First-principles data

Q: What does PBEsol ΔSCF on HSE06 geometries give for an In atom (bonded to 5 O at 2.09 to 2.17 Å; 2.3 Å from the defect's centre; 1.8 Å into the amorphous In3GaZn2O8 from the interface) at an O vacancy (charge +2; 0.4 Å into the amorphous HfO2 from the interface) in a stack of HfO2 on In3GaZn2O8 (both amorphous) (remark: atoms' shifts narrowly missed their lab check; one small model of the interface; includes a wider rearrangement of the stack; atoms move off their sites)?
A: The ΔEB(In 3d) referenced to the average line position inside the a-In3GaZn2O8 layer without the defect is 0.43 eV, the initial-state contribution to the In 3d core-level shift relative to the mean line position inside defect-free amorphous In3GaZn2O8 is 0.46 eV and the core-hole relaxation contribution to the In 3d chemical shift vs. the defect-free a-In3GaZn2O8 interior average is -0.03 eV.